{"compound": "GaAlO3", "space_group": "R-3, no. 148", "system": "neutral V_Al center, calculated in a cell of 40 atoms", "method": "PBEsol", "mean outward relaxation of the nearest neighbours around the defect [Å]": 0.189, "maximum change in position of a host atom [Å]": 0.287}